First-principles data

monoclinic ZrO2 (space group P21/c), Cl on O's site next to Ge on Zr's site, charge 0, spin 1/2, on the O site with 3 Zr at a mean 2.09 Å, about C1 symmetry, nucleus: O with 1 Ge at 1.99 Å and 2 Zr at 2.09 Å, 1.99 Å from the atom with the most spin
functional: HSE06
remark: this charge is never the stable one
isotropic hyperfine parameter a for ¹⁷O: -21.1 MHz
¹⁷O dipolar hyperfine coupling T (A∥ = a_iso + 2T): -8.17 MHz
¹⁷O quadrupolar coupling constant CQ: -2.77 MHz
η: 0.88
spin-up minus spin-down electron count in the atom's Voronoi cell: 0.052 electrons
s-orbital spin population in the atom's PAW sphere: 0.003 electrons

m-HfO2(-111) fluorinated to 18.3 F per nm², reaction Hf* + 4 F* + 2 Ga(NMe2)3(g) → Hf vacancy + HfF2(NMe2)2(g) + 2 GaF(NMe2)2(g) at a top Hf atom (originally bonded to 6 F; already out on the surface, 6.3 Å from its lattice site), in a rebuilt form of the surface, 1.31 nm² cell
functional: r2SCAN+rVV10
remark: this method missed its lab check on which materials etch; the surface has many rebuilt forms, and lower ones may exist; the surface is metastable, as it has a lower form
ΔE_rxn per atom removed (overall reaction): 3.38 eV

rearranged form of amorphous Si3N4 with NH2 and NH, then modified (added HCl: 3.4 per nm²), recoil ejection of SiCl(NH2) from the surface, kick along the outward normal to the group SiCl(NH2) as a whole, which has 2 Si-N bonds to the surface and whose Si lies 1.89 Å below the highest atom, 1.16 nm² cell at 0 K
functional: r2SCAN
remark: a learned potential made the glass
mean length of its Si-N bonds to the surface before the kick: 1.71 Å
d(Si-N) within the group, prior to the kick: 1.73 Å
d(Si-Cl) within the group, prior to the kick: 2.09 Å
mean r(N-H) in the group before the kick: 1.02 Å
Σq_Bader of the group before the kick: 1.53 e
net Bader charge of the kicked silicon atom prior to recoil: 3.03 e

diamond cubic silicon (space group Fd-3m), substitutional In atom paired with Ni in an interstitial position, charge 0, spin 1/2, about Cs symmetry, nucleus: Si with 3 Si at 2.33 to 2.35 Å, 1 Ni at 2.35 Å and 1 In at 2.68 Å, 2.35 Å from the atom with the most spin, mean of 2 alike
functional: DD-PBE0 on HSE06 geometries
remark: the isotropic part lacks core polarization
²⁹Si isotropic hf coupling (Axx + Ayy + Azz)/3: -8.06 MHz
²⁹Si dipolar hyperfine coupling T (A∥ = a_iso + 2T): -12.9 MHz